## 3C-carborundum, Rh_Si, 3C polytype, charge 0, spin 1/2, about C3v symmetry, nucleus: Rh with 4 C at 1.99 to 2.03 Å, part of the defect and with the most spin
HSE06 hybrid DFT results
remark: transition-metal guests' couplings missed their lab check; the orbital term is left out, and may be large
Fermi contact hyperfine coupling of ¹⁰³Rh: 18.1 MHz
anisotropic ¹⁰³Rh hyperfine constant b (A∥ = a + 2b): -21.9 MHz